Q: What does r2SCAN give for vacancy-assisted lanthanum migration in dititanium nitride in P4_2/mnm (occupying the Ti lattice site, associated with a missing Ti atom)?
A: The magnetic moment of La (at the transition state) is 0 μB, the relaxation volume (at the transition state) is 11.3 Å³, the shortest La-N distance (at the transition state) is 2.28 Å and the shortest La-Ti distance (at the transition state) is 2.80 Å.